Calculated properties

With hybrid DFT (HSE06), we obtain for an N dangling bond (backed by two Si and one Ga) near the interface of Si₃N₄ on the polar faces of GaN (1.4 Å into the amorphous Si3N4 from interface 1, the Ga face, (0001), of GaN against Si3N4) (remark: one site in one model; the glass itself may hold the carrier; this method missed its lab check) an ε(0/-1) − E_VBM, GaN of 0.60 eV, a depth of the (0/-1) level below the GaN conduction band minimum of 2.61 eV, a Fermi level above the amorphous Si₃N₄ VBM at which charge states 0 and -1 have equal formation energy of 0.11 eV and a conduction band minimum of amorphous Si₃N₄ minus the (0/-1) charge transition level of 4.33 eV.

Calculations on HfCl4 adsorbed on Ge(110), with one H on each top Ge atom (coverage 0.74 per nm², intact) with r2SCAN+rVV10 (remark: not checked against measurements) yield an adsorption energy (negative if bound) of -0.39 eV.

Calculations on an In atom (bonded to 6 O at 2.13 to 2.25 Å) in amorphous multicomponent oxide with In, Ga and Zn cations in a mole ratio of 3:2:1 (defect-free, quenched sample 1) with r2SCAN with semicore states (remark: such values missed their lab check, which had only other elements; a learned potential made the glass) yield a ¹¹⁵In NMR quadrupolar coupling parameter C_Q of 111 MHz.

With r2SCAN+rVV10, we obtain for the reaction [C6H5S]* + MoCl5 → Cl* + [C6H5S]MoCl4 at a full inhibitor layer of benzenethiol (bound by PhSH + NH2* → C6H5S* + NH3; 3.4 per nm²), less one molecule per cell, on amorphous Si3N4 with 4.3 NH2 and 4.3 NH per nm² (1.16 nm² cell) (remark: not checked against measurements; its edge-sharing tetrahedra may be unusually reactive; its electronic state is in doubt; one patch of a glass that a learned potential made; the slab has a lower form) an energy of the adsorbed products relative to the separated reactants of -1.46 eV.

Calculations on the H-H pair (Hᵢ–Hᵢ) in sinoite (disilicon dinitride oxide) (charge +1, spin 1/2, about C1 symmetry, nucleus: N with 3 Si at 1.72 to 1.73 Å, 2.46 Å from the atom with the most spin) with r2SCAN on HSE06 geometries (remark: this charge is never the stable one; in a test radical the isotropic part was over 25% off the all-electron value) yield an isotropic hyperfine parameter A_iso of ¹⁴N of 9.50 MHz and a ¹⁴N anisotropic hyperfine constant b (A∥ = a + 2b) of 3.28 MHz.

With HSE06 on r2SCAN geometries, we obtain for a Zn atom (bonded to 4 O at 1.93 to 2.07 Å) in amorphous indium-zinc oxide (5:1 In:Zn) (defect-free, quenched sample 2) (remark: such values missed their lab check; a learned potential made the glass; the sign means little, as η is near 1) a ⁶⁷Zn NQCC (C_Q) of 19.6 MHz.

Calculations on vacancy-assisted Ti migration in WSi₂ (tungsten disilicide) (I4/mmm) (on W's site, paired with a vacancy of W) with DFT (r2SCAN) yield a Bader charge on Ti in the most stable configuration of 1.18 e, a local magnetic moment on Ti in the most stable configuration of 0.0 Bohr magnetons, a relaxation volume Ω_rel of the lowest-energy state of -1.9 Å3, a shortest Ti-Si distance in the lowest-energy state of 2.58 angstrom and a shortest Ti-W distance in the lowest-energy state of 3.21 angstrom.

With PBE0-D3(BJ)//ωB97X-D3(BJ), we obtain for the gas-phase dissociative ionization e⁻ + Hdmpd → (CH3)2CCHCCH2 + CH3⁺ + 2 e⁻ (parent molecule: 2,4-dimethyl-1,3-pentadiene) a thermochemical threshold at 0 K of 13.50 eV.